{"compound": "Cs₄LiMgFe₂(CN)₁₂(112̄0) surface", "space_group": "R3̄m", "method": "DFT (r2SCAN)", "surface energy [J/m²]": 0.4}
{"compound": "NbV₃Cr₄Al₄(001) surface", "space_group": "P4mm", "method": "DFT (r2SCAN)", "surface energy [J/m²]": 2.0}
{"compound": "PdTiO₄(111) surface", "space_group": "P2/c", "method": "DFT (r2SCAN)", "surface energy [J/m²]": 1.3}
{"compound": "ZnGaAsPo(112̄0) surface", "space_group": "P3m1", "method": "DFT (r2SCAN)", "surface energy [J/m²]": 0.3}
{"compound": "Ti₁₂Mn₁₂N₅(311) surface", "space_group": "F4̄3m", "method": "DFT (PBEsol)", "surface energy [J/m²]": 2.8}
{"compound": "Ni₄Sb₃Te₂(0001) surface", "space_group": "R3̄m", "system": "no spin", "method": "DFT (r2SCAN)", "surface energy [J/m²]": 0.1}
{"compound": "Cs₂LaF₅(101) surface", "space_group": "Pnma", "method": "DFT (r2SCAN)", "surface energy [J/m²]": 0.2}
{"compound": "Mn₂FeIr(111) surface", "space_group": "P4/mmm", "method": "DFT (r2SCAN)", "surface energy [J/m²]": 2.1}
{"compound": "Be₅CN₂(0001) surface", "space_group": "R3̄m", "method": "DFT (r2SCAN)", "surface energy [J/m²]": 1.0}
{"compound": "TiCrAs(112̄1) surface", "space_group": "P6̄2m", "method": "DFT (r2SCAN)", "surface energy [J/m²]": 1.4}
{"compound": "Fe₇Al(112̄3) surface", "space_group": "R3̄m", "method": "DFT (r2SCAN)", "surface energy [J/m²]": 2.4}
{"compound": "Cd4TlBiAs4", "space_group": "P2/m", "system": "(001) surface", "method": "r2SCAN+rVV10", "surface energy [J/m²]": 0.5}
{"compound": "Ag₂MgSnSe₄(001) surface", "space_group": "I4̄2m", "method": "r2SCAN+rVV10", "surface energy [J/m²]": 0.3}
{"compound": "Cs12TiPb5Sn3S4", "space_group": "P1", "system": "(01-1) surface", "method": "r2SCAN+rVV10", "remark": "may be polar", "surface energy [J/m²]": 0.3}
{"compound": "HgMnTe", "space_group": "P4/nmm", "system": "(103) surface", "method": "r2SCAN+rVV10", "remark": "perhaps lowered by a distortion", "surface energy [J/m²]": 0.4}
{"compound": "Mg₂FeRuO₆(0001) surface", "space_group": "R3", "method": "r2SCAN+U", "surface energy [J/m²]": 1.4}